Computed values

Task: estimate the MS2 result for titanium (Ti) (Fm-3m, cubic).
Answer: total DOS at the Fermi energy 1.543 states/eV per atom, average band velocity magnitude at E_F 3.484 10⁵ m/s and total energy with respect to the P6/mmm structure 63.34 meV/atom

Q: What does hybrid DFT (HSE06) give for calcium bromide chloride (CaBrCl) (P2/m, monoclinic)?
A: The calculated energy gap is 6.3 eV.

Q: What does DFT-PBEsol give for a nanosheet of lead bromide (PbBr2) (under an in-plane biaxial strain of +4.8%)?
A: The mean nearest-neighbour distance is 3.056 Å, the thickness d from the bottommost to the topmost atom is 3.067 Å, the minimum first-shell coordination distance d_min of Br is 3.056 Å and the longest Br bond length in the first coordination shell is 3.056 Å.

Task: estimate the DFT (LDA) result for iron nickel oxide (Fe2Ni2O) (Cmmm, orthorhombic).
Answer: density of states N(E) averaged over approximately E_F ± 0.2 eV 0.859 states/eV per atom, spin polarization near the Fermi level -39.10 % and maximum spin magnetic moment on a single atom 2.736 μ_B

Task: estimate the DFT-PBE result for ordered W0.5Mo0.5Al5 (P312, trigonal) (under +6.75% shear between [11-20] and [1-100]).
Answer: mean nearest-neighbour distance 2.739 Å, minimum first-shell coordination distance d_min of Mo 2.740 Å and longest Mo bond length in the first coordination shell 2.935 Å

Task: estimate the DFT-PBEsol result for intermetallic PtFeNi6 (Fm-3m, cubic) (+1.5% biaxial strain in (001), no Poisson relaxation).
Answer: density of states N(E) averaged over approximately E_F ± 0.2 eV 1.179 states/eV per atom, spin polarization near the Fermi level -69.28 %, maximum spin magnetic moment on a single atom 2.995 μ_B and average in-plane stress (tensile positive) 7.016 GPa

Task: estimate the LAK result for TiGeO4 (Pnc2, orthorhombic) (fixed SnGeO4 cell).
Answer: effective mass of electrons 1.34 m_e

Task: estimate the DFT (r2SCAN) result for FeNiSi4 (R-3m).
Answer: volume per atom 13 Å^3/atom